Computed values

When BiSbSe2Te (phase not stated) at ambient pressure is measured, the band gap is 0.3 eV (single crystal, approximate, bulk gap of topological insulator). When BiSbSe2Te [P21/m] (at 1 GPa) is calculated with PBEsol+D3(BJ), the calculated band-gap energy is 0.23 eV.
We ran GGA-PBEsol on YIrNiP2 [I-4m2] and found that its ρ(300 K) is 56.0 uOhm cm.
Experimentally, Mg2Si (Fm-3m) has a band gap of 0.77 eV (cubic). We ran HSE on cubic Mg₂Si and found that its calculated band-gap energy is 0.57 eV.
We ran HSE on TaNb2Co2Mo [Cmmm] and found that its mean atomic volume is 14.7 A^3/atom.
When TiHf₂CN₂ [I4mm, #107] (lattice fixed to that of TiNb₂CN₂) is calculated with TM, the DOS within ~0.2 eV of EF is 0.286 states/eV per atom.
When WPdNi [Cmcm, #63] is calculated with GGA-PBEsol, the minimum optical phonon frequency ω_min at the Γ point (imaginary modes negative) is 81.07 cm⁻¹.
We ran SevenNet-l3i5 (machine-learned potential) on MgCd₂S₂Te [P3m1, #156] (+1.5% (0001) biaxial strain) and found that its E_strained − E_unstrained is 3.012 meV atom⁻¹ and its average in-plane stress (tensile positive) is 1.121 GPa.
We ran r²SCAN on InAl4SbAs4 [Imm2] (+1.5% biaxial strain in the (001) plane) (remark: without LO-TO splitting) and found that its ω_max(Γ) is 363 cm⁻¹.
We ran revM06 on MgHg₅S₂Te₄ [P3m1, #156] (at 6 GPa) and found that its calculated band-gap energy is 1.23 eV.
When FeCuZn₆ [P4/mmm, #123] is calculated with DFT-LDA (remark: not the ground state), the magnetic moment per atom is 0.21 Bohr magnetons per atom.
We ran r²SCAN on Au3Cu [Pm-3m] (+1.2% shear strain between [110] and [001]) and found that its E_strained − E_unstrained is 0.174 meV atom⁻¹ and its tangential stress is 0.341 GPa.
We ran HSE on Cd₆SeS₃Te₂ [C2, #5] and found that its highest Γ-point phonon frequency of the simulation cell is 264.7 cm⁻¹ and its enthalpy of mixing ΔH_mix from the I-4m2 end members Cd₃Se₂Te and Cd₃S₂Te is 1.298 meV atom⁻¹.
We ran r²SCAN on MgZnPbSnS₄ [P2/m, #10] (remark: doubtful: the gap is so narrow that the bands may be crossed or inverted) and found that its calculated band-gap energy is 0.07 eV.
We ran rVV10 on Y2ZnPt3 [R-3m] and found that its calculated band-gap energy is 0.00 eV.
We ran HSE on BN [F-43m] (+0.75% shear strain between [110] and [001]) and found that its average nearest-neighbor distance is 1.552 Å, its minimum distance from N to its nearest neighbors is 1.552 Å and its largest N–ligand distance in the first coordination shell is 1.562 Å.
We ran HSE on KRb₃Sr₄BiAs₃ [I4mm, #107] and found that its calculated band-gap energy is 1.33 eV.
We ran DFT-LDA on CuAgCoBr₄ [I-4, #82] (ε_[110] = -1.5%, uniaxial) and found that its magnetic moment per atom is 0.43 Bohr magnetons per atom.
When ScRhPt₂ [P4/mmm, #123] (ε_[100] = -2%, uniaxial) is calculated with r²SCAN (remark: without LO-TO splitting), the ω_max(Γ) is 241 cm⁻¹.
When LaRhH₆ [R-3m, #166] is calculated with DFT-LDA, the average electron effective mass is 0.51 m₀.
We ran GGA-PBEsol on CsSe [P-6m2, #187] and found that its mean atomic volume is 41.4 A^3/atom.
When Mg₂AlNbO₆ [R3, #146] is calculated with GGA-PBEsol, the static dielectric constant ε0 is 18.9.
We ran r²SCAN on Ti₂VPt [P4/mmm, #123] (lattice fixed to that of Hf₂VPt) and found that its DOS within ~0.2 eV of EF is 1.162 states/eV per atom, its average band velocity magnitude at EF is 3.133 10⁵ m/s, its direction-averaged Drude plasma frequency is 4.726 eV, its Drude ħω_p (ab-plane component) is 5.270 eV, its Drude plasma frequency for light polarized along c is 3.385 eV and its bulk resistivity × MFP, directional mean is 8.761 10⁻¹⁶ Ω m².
We ran PET-OMAD-S (machine-learned potential) on Au₂Cd [Immm, #71] and found that its incompressibility is 123 GPa.
We ran GGA-PBEsol on AgAlSn [F-43m, #216] and found that its ΔEf is 0.02 eV per atom.